1. cesium mercury titanium sulfide Cs2Hg3Ti2S8 (P-1): DFT-PBEsol (remark: without LO-TO splitting) highest Γ-point phonon frequency 444 cm⁻¹
2. HInS2 (R3m): MACE-MPA-0 (machine-learned potential) (remark: without LO-TO splitting) highest Γ-point phonon frequency 2299 cm⁻¹